Relaxed structures from a DFT study of these cases:
- N on O's site with added H near the interface of amorphous Al2O3 on amorphous In3GaZn2O8
- N on O's site near the interface of amorphous Al2O3 on amorphous In3GaZn2O8

They can include metastable forms and reference structures, such as a clean host or a free molecule. Learned potentials proposed many of the starting structures, and made any amorphous part.

A periodic cell (Al52Ga10HIn30NO157Zn20, charge +5, net moment 1 μB), relaxed in r2SCAN:
271
Lattice="11 0 0 0 11 0 0 0 26.1985" pbc="T T T"
O 0.418 10.121 0.218
O 7.578 9.473 0.281
In 8.294 3.539 0.385
In 2.557 3.746 0.57
O 5.58 7.129 0.597
Zn 3.635 0.372 0.81
Zn 6.985 0.24 0.856
Ga 5.746 5.242 1.029
O 9.312 5.189 1
In 3.538 7.471 1.115
In 9.464 9.2 1.07
O 6.013 3.211 1.166
O 1.409 7.772 1.212
O 3.862 5.218 1.399
In 0.161 6.079 1.406
Zn 0.07 2.546 1.591
O 9.213 2.302 1.761
O 3.304 9.696 1.751
O 3.299 2.088 1.934
Zn 1.369 9.778 1.968
O 1.075 4.065 2.301
O 9.484 7.55 2.368
O 5.827 0.159 2.457
O 0.843 0.881 2.548
O 8.835 10.615 2.549
Zn 8.489 5.826 2.637
O 6.586 5.612 2.704
In 5.323 2.167 2.776
O 4.036 7.246 3.213
Zn 3.969 5.143 3.353
Ga 10.305 0.223 3.466
Ga 2.306 1.611 3.46
Zn 8.861 2.842 3.535
O 0.203 9.536 3.602
In 4.282 9.541 3.575
O 0.56 6.572 3.69
O 7.174 2.03 3.958
O 9.476 4.591 4.077
Ga 10.188 7.82 4.066
In 7.232 10.761 4.1
O 4.614 3.527 4.224
O 6.137 8.994 4.228
O 3.456 0.407 4.304
In 0.614 4.487 4.343
Zn 2.336 7.169 4.258
In 6.245 6.92 4.378
O 10.102 1.619 4.649
O 2.576 5.327 4.838
O 1.705 2.617 4.915
O 8.452 7.189 4.899
O 2.914 8.772 5.2
Zn 1.153 9.561 5.306
O 8.81 10.315 5.516
In 6.254 2.914 5.593
O 6.726 5.027 5.578
O 10.759 8.217 5.88
Zn 4.24 0.501 6.046
O 6.263 0.538 5.979
In 8.804 5.186 5.986
In 3.188 3.847 6.052
O 5.139 7.046 6.183
In 9.043 1.214 6.379
Zn 1.109 1.563 6.508
O 0.038 4.82 6.59
In 8.687 8.517 6.615
O 4.487 2.353 6.654
O 8.126 3.122 6.714
O 1.249 10.692 6.835
Zn 0.267 6.709 7.03
In 3.822 8.277 7.081
Zn 5.746 5.563 7.174
O 9.233 6.637 7.545
O 2.047 2.901 7.651
O 4.176 10.33 7.724
O 10.584 1.759 7.844
O 4.082 4.718 7.95
O 1.728 7.804 7.854
O 7.107 8.902 7.91
In 6.301 10.865 8.015
Ga 0.974 9.507 8.165
O 8.141 0.813 8.258
In 0.303 3.702 8.472
In 3.871 2.61 8.687
In 7.512 2.977 8.726
O 6.742 5.017 8.807
O 10.223 9.454 8.855
O 5.736 1.741 9.032
Zn 8.504 5.887 9.142
O 4.32 7.705 9.117
In 9.762 0.517 9.405
O 9.483 4.184 9.453
In 6.45 8.166 9.717
In 4.664 5.473 9.818
Zn 2.283 7.548 9.813
O 1.813 9.662 9.844
In 3.805 10.338 9.906
O 5.885 10.135 10.204
O 3.016 1.269 10.285
Ga 10.13 8.24 10.339
O 1.553 3.741 10.408
O 0.418 6.937 10.425
O 8.463 7.426 10.409
H 0.421 2.134 10.713
O 7.791 2.279 10.69
O 4.495 3.544 10.686
O 10.894 1.336 10.928
Zn 5.88 2.068 11.043
O 5.971 6.562 11.048
O 3.039 6.24 11.152
N 8.463 10.535 11.224
Ga 2.918 2.806 11.344
Zn 1.076 10.791 11.296
In 8.985 3.659 11.482
In 1.129 5.412 11.693
O 10.436 9.539 11.662
O 3.763 9.366 11.87
O 8.181 0.019 12.23
Zn 7.715 6.793 12.218
In 4.507 7.36 12.297
Zn 5.623 10.249 12.311
O 10.731 3.939 12.385
O 5.479 1.102 12.634
O 7.878 4.907 12.682
O 6.245 8.489 12.791
O 1.695 0.129 13.08
O 2.913 2.923 13.191
Ga 10.116 9.018 13.404
O 8.745 7.824 13.555
In 2.602 9.323 13.609
O 0.941 5.564 13.903
O 0.756 8.369 13.92
O 3.487 7.423 14.02
Ga 1.896 1.624 14.064
Al 10.889 4.161 14.104
Ga 6.169 1.688 14.244
O 5.838 3.585 14.191
O 7.998 2.321 14.339
Al 7.584 4.182 14.286
Zn 4.024 4.032 14.471
In 7.105 8.655 14.651
O 0.609 2.722 14.757
O 6.576 10.694 14.777
O 9.729 10.098 14.912
O 9.439 4.511 15.004
Al 0.8 6.954 14.96
O 7.282 5.609 15.414
In 9.195 1.078 15.49
O 3.083 9.319 15.643
O 1.963 0.966 15.861
O 4.119 5.612 15.866
O 10.252 7.205 15.863
Al 3.702 7.527 15.853
Al 8.975 5.939 15.989
O 5.654 7.635 15.978
O 5.378 1.56 16.062
O 1.991 6.757 16.191
O 3.044 3.359 16.288
Al 9.868 8.933 16.321
Al 5.81 5.8 16.446
Al 6.263 0.08 16.477
Al 2.004 10.352 16.485
Al 1.208 2.522 16.578
O 8.146 8.501 16.59
Al 2.447 5.086 16.691
O 10.444 1.975 16.904
O 7.944 0.344 16.993
O 0.696 4.254 17.028
O 0.407 9.679 17.017
Al 4.615 2.797 17.094
O 5.769 4.139 17.328
O 5.567 9.779 17.402
Al 9.854 3.571 17.497
Al 6.627 8.236 17.523
O 8.957 5.129 17.562
O 3.809 7.785 17.83
O 8.133 2.857 17.914
O 6.696 6.388 17.988
O 2.78 10.485 18.105
Al 7.328 4.431 18.171
O 2.599 5.264 18.436
Al 4.174 9.4 18.394
Al 7.972 1.224 18.521
O 1.509 2.354 18.521
O 4.207 1.972 18.589
Al 0.771 9.588 18.791
Al 2.74 6.939 18.959
Al 2.643 1.076 19.072
Al 1.149 4.371 19.1
O 6.489 0.573 19.222
O 10.382 3.478 19.247
O 1.384 8.021 19.203
O 6.881 8.531 19.273
O 10.156 9.094 19.371
O 9.405 0.861 19.485
Al 10.963 1.777 19.525
O 0.1 5.762 19.488
O 0.929 0.163 19.601
Al 7.263 6.804 19.738
O 7.587 4.711 19.911
Al 9.489 5.045 20.038
Al 10.689 7.427 19.993
Al 5.138 1.495 20.101
O 8.97 6.804 20.073
O 4.552 9.351 20.158
Al 6.407 9.94 20.378
Al 9.487 10.338 20.401
O 3.491 6.76 20.537
O 3.414 0.847 20.63
O 1.931 4.229 20.83
O 5.978 6.353 20.873
O 5.993 2.79 21.017
O 0.574 1.895 21.224
O 7.985 10.199 21.167
Al 6.172 4.604 21.346
Al 4.876 7.702 21.342
O 5.619 0.302 21.471
Al 1.002 0.193 21.618
Al 2.998 5.455 21.607
O 2.071 9.79 21.589
O 9.85 4.663 21.721
O 0.152 7.425 21.697
Al 3.825 10.339 21.656
O 10.447 10.428 21.837
O 6.212 8.741 21.974
Al 1.455 3.083 22.108
O 4.419 4.553 22.181
Al 6.545 1.61 22.371
Al 1.716 8.152 22.434
Al 0.175 5.753 22.603
O 3.687 8.353 22.578
O 8.222 2.179 22.683
O 7.227 4.806 22.836
O 1.969 6.302 22.759
Al 7.562 9.527 22.751
Al 8.785 3.918 22.923
O 2.847 2.43 23.011
O 0.725 4.057 23.318
O 4.008 10.9 23.411
O 1.09 0.487 23.477
Al 4.213 3.414 23.526
O 9 8.848 23.543
Al 10.444 9.955 23.525
O 7.065 0.054 23.647
O 5.641 2.374 23.721
O 0.785 8.816 23.903
Al 2.721 0.928 23.953
O 10.076 5.868 24
O 5.066 6.453 23.971
Al 6.592 5.742 24.229
Al 4.189 7.905 24.218
Al 8.561 1.453 24.309
Al 5.449 10.783 24.444
Al 9.319 7.335 24.521
O 9.875 0.311 24.62
O 9.332 3.354 24.569
O 5.449 9.064 24.829
Al 0.018 4.046 24.925
O 7.61 7.059 24.89
O 4.051 3.403 25.301
Al 0.56 0.704 25.389
O 2.86 8.044 25.353
O 2.368 0.759 25.629
Al 5.719 2.591 25.614
O 6.594 4.576 25.563
O 7.496 1.776 25.702
Al 1.077 8.439 25.666
O 0.444 2.458 25.844
O 5.218 0.77 25.895
O 10.318 7.817 25.878
Al 6.598 8.18 25.855
O 1.071 5.037 25.963

A periodic cell (Al52Ga10HIn30NO157Zn20, charge +6), relaxed in HSE06:
271
Lattice="11 0 0 0 11 0 0 0 26.1985" pbc="T T T"
O 0.35 10.048 0.235
O 7.545 9.46 0.318
In 8.275 3.55 0.376
O 5.465 7.122 0.414
In 2.569 3.753 0.598
Zn 6.933 0.239 0.805
Zn 3.622 0.351 0.779
Ga 5.719 5.28 0.984
In 9.434 9.165 1.038
O 6.03 3.266 1.138
O 9.223 5.193 1.061
In 3.49 7.472 1.127
O 1.365 7.711 1.183
O 3.846 5.23 1.4
In 0.091 6.046 1.356
Zn 0.082 2.499 1.589
O 9.223 2.314 1.73
O 3.283 9.672 1.759
O 3.297 2.079 1.922
Zn 1.35 9.743 1.953
O 1.067 4.04 2.3
O 5.812 0.182 2.443
O 9.503 7.549 2.352
O 8.846 10.585 2.544
O 0.853 0.86 2.553
In 5.337 2.188 2.722
O 6.517 5.718 2.672
Zn 8.437 5.866 2.686
O 4.031 7.257 3.209
Ga 10.309 0.194 3.447
Zn 3.995 5.136 3.35
Ga 2.304 1.613 3.455
Zn 8.894 2.831 3.51
O 0.22 9.521 3.605
In 4.255 9.561 3.575
O 0.568 6.556 3.696
O 7.179 2.056 3.904
Ga 10.217 7.819 4.031
O 9.489 4.579 4.103
In 7.229 10.782 4.051
O 4.621 3.5 4.196
O 6.101 9.032 4.241
O 3.425 0.401 4.311
In 0.625 4.493 4.327
Zn 2.343 7.152 4.258
In 6.196 6.961 4.393
O 10.114 1.59 4.629
O 2.597 5.309 4.843
O 8.421 7.168 4.846
O 1.709 2.622 4.922
O 2.889 8.766 5.202
Zn 1.128 9.553 5.337
In 6.28 2.937 5.534
O 8.771 10.323 5.489
O 6.705 5.046 5.59
O 6.273 0.594 5.926
O 10.709 8.216 5.854
Zn 4.271 0.581 6.006
In 8.794 5.195 5.968
In 3.178 3.835 6.055
O 5.137 7.087 6.23
In 9.084 1.208 6.355
Zn 1.112 1.576 6.53
In 8.632 8.508 6.516
O 0.07 4.846 6.622
O 4.538 2.428 6.665
O 8.146 3.125 6.673
O 1.194 10.705 6.847
Zn 0.256 6.743 7.012
In 3.802 8.344 7.06
Zn 5.71 5.556 7.179
O 9.197 6.661 7.514
O 2.09 2.883 7.684
O 4.216 10.4 7.669
O 10.57 1.811 7.866
O 1.678 7.869 7.879
O 7.113 8.904 7.87
In 6.334 10.868 7.922
O 4.071 4.754 8.017
O 8.164 0.78 8.179
Ga 0.964 9.587 8.232
In 0.335 3.715 8.463
In 3.924 2.607 8.695
In 7.538 2.973 8.66
O 6.75 4.972 8.81
O 5.8 1.741 8.996
O 10.241 9.567 8.984
Zn 8.482 5.877 9.1
O 4.262 7.988 9.139
In 9.666 0.684 9.489
O 9.532 4.239 9.46
In 6.454 8.195 9.668
Zn 2.288 7.586 9.809
In 3.923 10.188 9.84
In 4.697 5.396 9.883
O 1.86 9.737 9.863
Ga 10.089 8.188 10.21
O 5.991 10.16 10.206
O 3.136 1.232 10.35
O 1.641 3.752 10.45
O 8.437 7.426 10.393
O 0.439 7.042 10.533
O 8.032 2.144 10.562
O 4.601 3.478 10.678
H 0.37 2.264 10.825
O 0.015 1.356 10.892
Zn 6.043 1.877 10.964
O 5.928 6.627 10.978
Zn 1.571 0.209 11.134
O 3.068 6.252 11.111
Ga 3.027 2.83 11.38
In 8.965 3.698 11.452
N 9.146 10.505 11.553
In 1.156 5.419 11.694
O 10.014 9.525 11.795
O 3.808 9.412 11.899
Zn 7.656 6.798 12.238
O 10.723 3.942 12.344
In 4.489 7.403 12.289
Zn 5.707 10.228 12.326
O 8.559 10.893 12.49
O 5.618 1.087 12.616
O 7.803 4.877 12.623
O 6.271 8.437 12.809
O 1.69 0.155 13.057
O 2.97 2.892 13.211
In 2.574 9.348 13.6
O 8.671 7.727 13.665
Ga 10.019 8.916 13.678
O 0.932 5.587 13.847
O 0.73 8.341 13.82
O 3.471 7.45 14.007
Ga 1.897 1.634 14.08
Al 10.887 4.179 14.067
O 5.853 3.573 14.193
Ga 6.2 1.696 14.255
Al 7.586 4.187 14.278
O 8.024 2.319 14.359
Zn 4.045 4.011 14.534
In 7.039 8.618 14.72
O 0.66 2.791 14.752
O 6.589 10.663 14.793
O 9.423 4.585 14.906
Al 0.817 6.957 14.936
O 9.738 10.066 15.084
O 7.257 5.607 15.4
In 9.17 1.069 15.54
O 3.034 9.317 15.63
O 10.272 7.235 15.849
O 1.935 0.966 15.855
O 4.11 5.609 15.879
Al 8.955 5.979 15.946
Al 3.679 7.523 15.863
O 5.628 7.61 15.992
O 5.385 1.547 16.056
O 1.991 6.741 16.167
O 3.06 3.357 16.324
Al 6.266 0.072 16.491
Al 5.799 5.773 16.458
Al 9.86 8.906 16.502
Al 1.982 10.358 16.5
Al 1.222 2.541 16.589
O 8.134 8.412 16.64
Al 2.461 5.098 16.743
O 10.45 2.009 16.861
O 7.939 0.324 17.015
Al 4.623 2.767 17.121
O 0.727 4.266 17.062
O 0.439 9.64 17.072
O 5.774 4.112 17.319
O 5.564 9.756 17.368
Al 9.857 3.574 17.505
O 8.953 5.12 17.497
Al 6.586 8.199 17.551
O 8.144 2.848 17.893
O 3.809 7.793 17.853
O 6.672 6.349 18.001
Al 7.339 4.423 18.149
O 2.753 10.488 18.108
Al 4.173 9.428 18.379
Al 7.953 1.23 18.532
O 1.5 2.336 18.523
O 2.613 5.297 18.487
O 4.198 1.947 18.607
Al 0.85 9.56 18.835
Al 2.639 1.075 19.102
Al 1.144 4.383 19.098
Al 2.843 6.949 19.08
O 6.469 0.591 19.2
O 10.381 3.469 19.236
O 1.44 7.992 19.285
O 6.831 8.495 19.282
O 10.181 9.061 19.315
O 9.405 0.84 19.453
Al 10.952 1.771 19.519
O 0.076 5.753 19.467
O 0.919 0.158 19.611
Al 7.247 6.794 19.748
O 7.612 4.667 19.889
Al 9.481 5.03 20.031
Al 10.688 7.404 19.986
Al 5.127 1.46 20.124
O 8.959 6.789 20.059
O 4.529 9.542 20.083
Al 9.469 10.3 20.343
Al 6.335 9.904 20.376
O 3.383 0.875 20.678
O 3.587 6.719 20.664
O 1.905 4.214 20.845
O 6.057 6.281 20.941
O 5.988 2.787 21.017
O 7.962 10.146 21.098
O 0.529 1.882 21.225
Al 6.243 4.546 21.34
O 5.664 0.328 21.488
Al 0.963 0.176 21.574
Al 2.972 5.407 21.65
O 2.013 9.769 21.553
Al 3.781 10.274 21.614
O 9.883 4.619 21.682
O 0.125 7.413 21.692
Al 4.986 7.417 21.811
O 10.405 10.409 21.793
O 6.176 8.752 21.991
Al 1.396 3.071 22.105
O 4.395 4.519 22.261
Al 6.583 1.641 22.354
Al 1.685 8.139 22.415
Al 0.126 5.748 22.583
O 3.621 8.422 22.599
O 8.225 2.266 22.737
Al 7.556 9.559 22.708
O 1.923 6.284 22.769
O 7.231 4.805 22.856
Al 8.859 4.057 23.022
O 2.751 2.392 23.051
O 0.676 4.046 23.332
O 3.985 10.896 23.363
O 1.018 0.418 23.455
Al 4.161 3.316 23.52
O 8.975 8.875 23.522
Al 10.436 9.966 23.485
O 7.103 0.078 23.637
O 5.137 6.708 23.596
O 5.593 2.288 23.721
O 9.84 5.85 23.83
Al 2.654 0.841 23.912
O 0.748 8.791 23.895
Al 6.542 5.8 24.157
Al 4.146 8.054 24.242
Al 8.547 1.453 24.302
Al 5.441 10.893 24.372
Al 9.251 7.347 24.453
O 9.85 0.293 24.629
O 9.372 3.344 24.647
O 5.412 9.171 24.843
O 7.539 7.108 24.854
Al 0.093 3.839 24.956
O 4.019 3.385 25.298
Al 0.539 0.597 25.388
O 2.824 8.015 25.362
O 6.484 4.639 25.494
O 2.344 0.569 25.582
Al 5.704 2.615 25.595
Al 1.024 8.389 25.643
O 7.471 1.81 25.686
O 10.273 7.743 25.83
Al 6.553 8.233 25.819
O 5.207 0.795 25.891
O 0.517 2.335 25.861
O 1.014 4.947 25.968

A periodic cell (Al52Ga10HIn30NO157Zn20, charge +6), relaxed in HSE06:
271
Lattice="11 0 0 0 11 0 0 0 26.1985" pbc="T T T"
O 0.38 10.034 0.229
O 7.587 9.437 0.292
In 8.316 3.481 0.426
In 2.616 3.737 0.628
O 5.592 7.14 0.654
Zn 6.964 0.205 0.787
Zn 3.644 0.311 0.776
Ga 5.785 5.249 1.046
O 9.3 5.112 1.098
In 3.541 7.435 1.111
In 9.456 9.117 1.061
O 6.045 3.184 1.181
O 1.401 7.69 1.185
In 0.134 6.025 1.341
O 3.905 5.2 1.427
Zn 0.13 2.406 1.592
O 9.267 2.237 1.775
O 3.319 9.644 1.77
O 3.348 2.013 1.934
Zn 1.379 9.696 1.951
O 1.129 3.949 2.28
O 9.53 7.488 2.369
O 5.899 0.099 2.454
O 0.91 0.775 2.611
O 8.915 10.508 2.607
Zn 8.504 5.778 2.709
In 5.372 2.095 2.758
O 6.586 5.608 2.764
O 4.071 7.212 3.219
Zn 4.088 5.112 3.384
Ga 10.374 0.115 3.521
Ga 2.393 1.524 3.468
Zn 8.957 2.72 3.568
O 0.257 9.425 3.623
In 4.331 9.494 3.559
O 0.612 6.477 3.676
O 7.218 1.957 3.95
O 9.56 4.482 4.138
Ga 10.253 7.73 4.063
In 7.319 10.704 4.08
O 4.673 3.454 4.221
Zn 2.388 7.083 4.249
O 3.62 0.393 4.324
In 0.691 4.412 4.286
O 6.157 9.001 4.31
In 6.324 6.926 4.432
O 10.128 1.478 4.729
O 1.752 2.543 4.897
O 2.624 5.241 4.867
O 8.513 7.115 4.9
O 2.981 8.7 5.191
Zn 1.206 9.438 5.303
In 6.34 2.92 5.544
O 6.798 4.992 5.632
O 8.842 10.212 5.579
O 10.824 8.073 5.897
Zn 4.444 0.516 6.046
In 8.889 5.086 6.013
O 6.517 0.606 6.127
In 3.199 3.731 6.051
O 5.279 7.058 6.263
In 8.984 1.097 6.441
Zn 1.089 1.463 6.447
In 8.765 8.415 6.64
O 4.627 2.374 6.689
O 8.182 3.045 6.722
O 0.079 4.672 6.752
O 1.329 10.593 6.795
In 3.898 8.285 7.042
Zn 0.335 6.566 7.062
Zn 5.75 5.485 7.189
O 9.242 6.524 7.554
O 2.119 2.73 7.66
O 4.335 10.346 7.679
O 10.615 1.583 7.808
O 1.804 7.712 7.834
O 4.079 4.715 7.982
O 7.247 8.915 7.983
Ga 1.018 9.389 8.083
In 6.43 10.858 8.116
O 8.23 0.855 8.567
In 0.347 3.462 8.562
In 3.938 2.595 8.68
In 7.542 2.945 8.692
O 10.25 9.278 8.721
O 6.726 4.924 8.862
Zn 8.465 5.82 9.129
O 4.309 7.909 9.129
O 5.837 1.801 9.16
In 9.961 0.242 9.393
O 9.31 3.96 9.51
In 6.483 8.158 9.717
In 4.635 5.453 9.847
Zn 2.245 7.529 9.786
O 1.824 9.697 9.754
In 3.885 10.122 9.799
O 5.944 10.133 10.221
O 1.593 3.911 10.3
Ga 10.076 8.224 10.341
O 3.139 1.232 10.351
O 0.389 6.961 10.439
O 8.442 7.334 10.403
O 0.149 1.426 10.573
O 4.421 3.548 10.68
O 5.897 6.606 11.013
Zn 1.544 0.117 11.103
Zn 5.572 1.981 11.11
O 3.04 6.281 11.116
O 7.752 2.059 11.323
Ga 2.796 2.867 11.284
H 10.774 1.755 11.399
In 8.943 3.844 11.544
O 10.133 9.682 11.459
In 1.129 5.468 11.679
O 3.729 9.419 11.853
N 8.164 0.989 11.966
O 10.758 3.886 12.328
Zn 7.651 6.888 12.258
In 4.455 7.423 12.286
Zn 5.66 10.266 12.309
O 9.212 1.138 12.512
O 5.386 1.083 12.735
O 7.721 4.952 12.659
O 6.203 8.487 12.806
O 1.632 0.208 13.013
O 2.829 2.98 13.124
Ga 10.014 9.21 13.253
O 8.697 7.954 13.52
In 2.504 9.377 13.56
O 0.864 5.641 13.798
O 0.642 8.446 13.77
Ga 1.858 1.674 14.047
O 3.398 7.474 13.974
Al 10.867 4.206 14.057
O 5.743 3.627 14.166
Ga 6.078 1.738 14.317
Al 7.486 4.223 14.3
O 7.878 2.402 14.469
Zn 3.942 4.085 14.474
O 0.612 2.811 14.743
In 7.064 8.708 14.669
O 6.573 10.742 14.812
O 9.38 4.606 14.85
Al 0.732 7.043 14.851
O 9.7 10.171 14.869
O 7.229 5.659 15.393
In 9.11 1.098 15.5
O 2.996 9.358 15.582
O 1.909 1.007 15.822
O 10.202 7.249 15.785
Al 3.627 7.566 15.816
O 4.063 5.674 15.857
Al 8.944 5.967 15.926
O 5.609 7.681 15.963
O 5.32 1.585 16.097
O 1.909 6.783 16.096
Al 9.834 8.971 16.243
O 3.009 3.411 16.27
Al 5.758 5.856 16.437
Al 6.234 0.118 16.517
Al 1.963 10.4 16.468
Al 1.159 2.562 16.561
O 8.118 8.551 16.57
Al 2.375 5.139 16.672
O 10.387 2.027 16.843
O 7.909 0.381 17.023
O 0.655 4.285 17.023
O 0.366 9.71 16.984
Al 4.571 2.856 17.104
O 5.739 4.188 17.296
O 5.537 9.798 17.402
Al 9.816 3.585 17.515
O 8.921 5.135 17.481
Al 6.608 8.268 17.518
O 3.725 7.832 17.793
O 8.098 2.894 17.948
O 6.668 6.427 17.968
Al 7.298 4.477 18.143
O 2.776 10.546 18.061
O 2.539 5.315 18.412
Al 4.133 9.429 18.375
Al 7.945 1.264 18.543
O 1.469 2.354 18.484
O 4.177 2.046 18.605
Al 0.702 9.605 18.759
Al 2.689 6.979 18.948
Al 2.625 1.109 19.052
Al 1.103 4.409 19.087
O 6.449 0.611 19.207
O 10.37 3.494 19.238
O 1.335 8.055 19.187
O 6.837 8.548 19.271
O 10.105 9.111 19.353
O 9.392 0.889 19.481
Al 10.954 1.792 19.527
O 0.048 5.791 19.462
O 0.91 0.162 19.585
Al 7.23 6.819 19.737
O 7.557 4.772 19.882
Al 9.453 5.073 20.036
Al 10.649 7.453 19.985
Al 5.122 1.55 20.103
O 8.936 6.83 20.081
O 4.514 9.384 20.142
Al 6.375 9.977 20.36
Al 9.464 10.361 20.385
O 3.452 6.779 20.514
O 3.394 0.888 20.611
O 1.904 4.247 20.816
O 5.947 6.383 20.886
O 5.989 2.834 21.026
O 7.959 10.221 21.141
O 0.59 1.892 21.208
Al 4.835 7.739 21.309
Al 6.159 4.639 21.374
O 5.607 0.356 21.456
Al 0.996 0.184 21.602
Al 2.972 5.473 21.597
O 2.088 9.8 21.595
Al 3.824 10.403 21.616
O 9.864 4.634 21.673
O 0.14 7.441 21.679
O 10.436 10.423 21.812
O 6.153 8.793 21.956
Al 1.442 3.094 22.095
O 4.391 4.581 22.201
Al 6.559 1.665 22.381
Al 1.707 8.146 22.421
Al 0.126 5.748 22.57
O 3.653 8.28 22.589
O 8.219 2.269 22.735
Al 7.525 9.555 22.719
O 1.912 6.28 22.751
O 7.215 4.847 22.86
O 2.823 2.455 23.04
Al 8.844 4.074 23.018
O 0.673 4.035 23.318
O 4.006 10.905 23.373
O 1.084 0.49 23.451
Al 4.197 3.435 23.547
O 8.95 8.845 23.509
Al 10.401 9.921 23.483
O 7.044 0.068 23.62
O 5.626 2.399 23.731
O 9.846 5.841 23.822
Al 2.713 0.916 23.931
O 0.757 8.809 23.892
O 5.024 6.412 24.099
Al 4.167 7.884 24.226
Al 8.602 1.493 24.303
Al 6.569 5.736 24.268
Al 5.438 10.782 24.405
Al 9.255 7.327 24.465
O 9.87 0.276 24.591
O 9.382 3.327 24.636
O 5.42 9.067 24.832
O 7.571 7.068 24.904
Al 0.114 3.809 24.953
Al 0.573 0.573 25.347
O 4.049 3.379 25.33
O 2.841 8.017 25.363
O 2.377 0.592 25.588
Al 5.734 2.586 25.613
O 6.623 4.572 25.605
Al 1.056 8.387 25.642
O 7.51 1.764 25.694
O 10.303 7.726 25.826
O 5.229 0.752 25.877
O 0.495 2.296 25.855
Al 6.566 8.179 25.856
O 1.05 4.909 25.966
